Simulation summary

According to r²SCAN+rVV10, FeCH3PO3·H2O in #4 has an antiferromagnetic-to-paramagnetic transition temperature of 8.2 K.